DFT results

We ran HSE on SnF4 (I4/mmm) and found that its calculated least direct gap is 5.62 eV and its calculated band gap with spin-orbit coupling is 5.42 eV.

We ran r2SCAN+rVV10 on LaCo4Sn3Sb9 (R3) and found that its bulk modulus is 97 GPa.

When Zr3WAl2 (P-3m1) is calculated with a learned potential, on a structure that the potential relaxed and DFT didn't, the volume by a learned potential, on a structure that it relaxed and DFT didn't is 18.83 Å³ per atom, the formation energy by a learned potential, on a structure that it relaxed and DFT didn't is -0.307 eV per atom and the energy above rivals by a learned potential, on a structure that it relaxed and DFT didn't is 88 meV per atom.

We ran r2SCAN's bands fitted to HSE06's (with spin-orbit coupling) on ordered BeSn0.5Ge0.5P2 (I-4) and found that its band gap of the bands used, in HSE06 with spin-orbit coupling is 1.58 eV.

When ordered Cs2.5Rb0.5InBiAs (C2/m) is calculated with r2SCAN+rVV10, the Debye mean of the sound speeds is 1.25 km/s, the highest sound speed in any direction is 2.58 km/s, the lowest sound speed in any direction is 0.80 km/s, the acoustic impedance of a polycrystal is 10.5 MRayl and the least lattice thermal conductivity at 300 K by Cahill's model is 0.20 W/(m K).

We ran r²SCAN on Sc3TiN4 (Cmmm) and found that its density is 4.59 g/cm³, its energy above competing phases is 3 meV/atom, its cohesive energy is 6.61 eV/atom and its states at Fermi level is 0.18 per eV per atom.

We ran HSE on TiSeS2 (P2_1/m) (carriers: electrons) and found that its electron mass in HSE06, in the lightest direction is 0.16 mₑ, its electron mass in HSE06, in the heaviest direction is 9.56 mₑ, its assured density-of-states mass of the electrons in HSE06 is 1.31 mₑ, its complexity factor of the electrons in HSE06 is 5.6, its assured complexity factor of the electrons in HSE06 is 5.5 and its least vertical distance from the electrons' band to the next, near its edge, in HSE06 is 0.31 eV.

We ran r²SCAN on LaAg8Al4 (I4/mmm) and found that its density is 7.84 g/cm³, its energy above competing phases is -3 meV/atom, its cohesive energy is 3.39 eV/atom and its states at Fermi level is 0.35 per eV per atom.